Calculated properties

r²SCAN+SOC predicts that Pd_Rh^× in rhombohedral ZnPdRh2Sc4 [R-3m, #166] (32-site supercell, all Δμ = 0 relative to the elemental phases) (remark: doubtful: it includes the strain energy of another functional's geometry) has a ΔE_f of 0.21 eV.
r²SCAN predicts that H_i^× in tetragonal Rh2Ti2Y [I4/mmm, #139] (25-site supercell, all Δμ = 0 relative to the elemental phases) has a ΔE_f of -0.17 eV.
HSE predicts that v_Ga^× in orthorhombic SnGa2Sr5 [Fmmm, #69] (32-site supercell, all Δμ = 0 relative to the elemental phases) (remark: doubtful: it includes the strain energy of another functional's geometry) has a ΔE_f of 1.24 eV.
TM predicts that Cu_i^× in monoclinic Mo2SSeTe2 [Pm, #6] (36-site supercell, all Δμ = 0 relative to the elemental phases) (remark: doubtful: it includes the strain energy of another functional's geometry) has a ΔE_f of 1.35 eV.
r²SCAN predicts that Bi_Ca^× (site 2 of 2) in tetragonal Bi5AuCa8 [I-4, #82] (28-site supercell, all Δμ = 0 relative to the elemental phases) (remark: doubtful: it includes the strain energy of another functional's geometry) has a ΔE_f of 2.35 eV.
rMS-RPBEl predicts that W_Rh^× (next to 10 Rh and 2 W) in hexagonal Rh5W [P-62m, #189] (36-atom simulation cell, Rh-rich chemical potentials) (remark: doubtful: it includes the strain energy of another functional's geometry) has a ΔE_f of 0.69 eV.
HSE predicts that v_Cu^× in tetragonal Cu2CaP2 [I4/mmm, #139] (25-site supercell, all Δμ = 0 relative to the elemental phases) (remark: doubtful: it includes the strain energy of another functional's geometry) has a ΔE_f of -0.10 eV.
r²SCAN+rVV10 gives a neutral Cr vacancy in TiCrIr6 [P4/mmm] (32-atom cell, from the pure elements) (remark: doubtful: it includes the strain energy of another functional's geometry) a ΔE_f of 3.27 eV.
GGA-PBEsol gives v_B^× in hexagonal NbB2 (24-atom simulation cell, Nb-rich chemical potentials) a ΔE_f of -0.66 eV.
GGA-PBEsol predicts that a neutral O vacancy (4-fold site) in CaTiO3 [Imma] (40-atom cell, from the pure elements) has a ΔE_f of 5.59 eV.
r²SCAN predicts that In_i^× in orthorhombic AlIn7Sb8 [Amm2, #38] (32-site supercell, all Δμ = 0 relative to the elemental phases) (remark: doubtful) has a ΔE_f of 1.96 eV.
GGA-PBEsol predicts that Va_V^× (site 1 of 2) in orthorhombic Ga6V6Hf [Immm, #71] (26-site supercell, all Δμ = 0 relative to the elemental phases) has a ΔE_f of 2.18 eV.